Simulation summary

At the r2SCAN level, Al$_6$Ga$_{12}$Ge (R$\bar{3}$) shows a mean imaginary dielectric constant ε₂ due to interband transitions at wavelengths of 800 to 2500 nm of 96. According to r2SCAN, GaAu$_2$Cu$_2$ (Cmc2$_1$) has a mean imaginary dielectric constant ε₂ due to interband transitions at wavelengths of 800 to 2500 nm of 51. According to r2SCAN, RhHfY (Pnma) has a mean imaginary dielectric constant ε₂ due to interband transitions at wavelengths of 800 to 2500 nm of 30. At the r2SCAN level, VTiB$_3$ (Cmcm) shows a mean imaginary dielectric constant ε₂ due to interband transitions at wavelengths of 800 to 2500 nm of 42. At the r²SCAN+rVV10 level, Ti2IrSe6 (C2/m) shows a mean imaginary dielectric constant ε₂ due to interband transitions at wavelengths of 800 to 2500 nm of 10. At the r2SCAN level, Al$_4$Ga$_3$AgBa$_2$ (P$\bar{4}$m2) shows a mean imaginary dielectric constant ε₂ due to interband transitions at wavelengths of 800 to 2500 nm of 29. At the r2SCAN level, Au$_2$Cu$_4$Pd$_3$ (C2/m) shows a mean imaginary dielectric constant ε₂ due to interband transitions at wavelengths of 800 to 2500 nm of 32. At the r2SCAN level, SnPtSrSi$_2$ (I4mm) shows a mean imaginary dielectric constant ε₂ due to interband transitions at wavelengths of 800 to 2500 nm of 29. At the r2SCAN level, PdBa$_2$Ge$_6$ (P$\bar{3}$m1) shows a mean imaginary dielectric constant ε₂ due to interband transitions at wavelengths of 800 to 2500 nm of 23. At the r²SCAN+rVV10 level, La2RhSe (Cmcm) shows a mean imaginary dielectric constant ε₂ due to interband transitions at wavelengths of 800 to 2500 nm of 15. At the r2SCAN level, Ag$_4$PdSr (F$\bar{4}$3m) shows a mean imaginary dielectric constant ε₂ due to interband transitions at wavelengths of 800 to 2500 nm of 37. According to r2SCAN, Pt$_3$Co (P4/mmm) has a mean imaginary dielectric constant ε₂ due to interband transitions at wavelengths of 800 to 2500 nm of 56. According to r2SCAN, Ca4Mg3Zn (P4/mmm) has a mean imaginary dielectric constant ε₂ due to interband transitions at wavelengths of 800 to 2500 nm of 9.4. According to r2SCAN, BaSrCa4 (F-43m) has a mean imaginary dielectric constant ε₂ due to interband transitions at wavelengths of 800 to 2500 nm of 38. At the r2SCAN level, AlNi$_2$Si (P6$_3$/mmc) shows a mean imaginary dielectric constant ε₂ due to interband transitions at wavelengths of 800 to 2500 nm of 10. At the r2SCAN level, Pd$_6$Sr$_2$Si (R$\bar{3}$m) shows a mean imaginary dielectric constant ε₂ due to interband transitions at wavelengths of 800 to 2500 nm of 26. At the r2SCAN level, PrCuAl3 (I4mm) shows a mean imaginary dielectric constant ε₂ due to interband transitions at wavelengths of 800 to 2500 nm of 34. At the r2SCAN level, Ga$_{12}$PtCa$_2$ (P4/mmm) shows a mean imaginary dielectric constant ε₂ due to interband transitions at wavelengths of 800 to 2500 nm of 35. According to r2SCAN, Pd5CdSe (P4/mmm) has a mean imaginary dielectric constant ε₂ due to interband transitions at wavelengths of 800 to 2500 nm of 49. According to r2SCAN, Al$_2$Ag$_7$ (P$\bar{3}$m1) has a mean imaginary dielectric constant ε₂ due to interband transitions at wavelengths of 800 to 2500 nm of 9.6. At the r²SCAN+rVV10 level, ordered NbSe$_{0.5}$S$_{1.5}$ (R$\bar{3}$m) shows a mean imaginary dielectric constant ε₂ due to interband transitions at wavelengths of 800 to 2500 nm of 12. At the r2SCAN level, Zr3Ir2CuGa2Al (Amm2) shows a mean imaginary dielectric constant ε₂ due to interband transitions at wavelengths of 800 to 2500 nm of 33. According to r2SCAN, Ti4HgCdN2 (P-6m2) has a mean imaginary dielectric constant ε₂ due to interband transitions at wavelengths of 800 to 2500 nm of 25. At the r2SCAN level, Al$_2$Au$_5$Pd$_5$ (C2/m) shows a mean imaginary dielectric constant ε₂ due to interband transitions at wavelengths of 800 to 2500 nm of 31. At the r2SCAN level, PtMnTi$_2$ (P4/mmm) shows a mean imaginary dielectric constant ε₂ due to interband transitions at wavelengths of 800 to 2500 nm of 22. At the r2SCAN level, GaIrRuY$_2$ (Imm2) shows a mean imaginary dielectric constant ε₂ due to interband transitions at wavelengths of 800 to 2500 nm of 37. At the r2SCAN level, Al$_4$Zr$_2$C$_5$ (R$\bar{3}$m) shows a mean imaginary dielectric constant ε₂ due to interband transitions at wavelengths of 800 to 2500 nm of 7.8. According to r2SCAN, ZnCuCaSi$_2$ (I$\bar{4}$m2) has a mean imaginary dielectric constant ε₂ due to interband transitions at wavelengths of 800 to 2500 nm of 9.5. At the r2SCAN level, Mn$_6$TiGe$_6$ (P6/mmm) shows a mean imaginary dielectric constant ε₂ due to interband transitions at wavelengths of 800 to 2500 nm of 35. According to r2SCAN, AuCuTaTi (P4mm) has a mean imaginary dielectric constant ε₂ due to interband transitions at wavelengths of 800 to 2500 nm of 27. At the r2SCAN level, IrLa$_2$Si$_3$ (Fmmm) shows a mean imaginary dielectric constant ε₂ due to interband transitions at wavelengths of 800 to 2500 nm of 24. At the r2SCAN level, CoZrSc$_2$ (Pnma) shows a mean imaginary dielectric constant ε₂ due to interband transitions at wavelengths of 800 to 2500 nm of 34.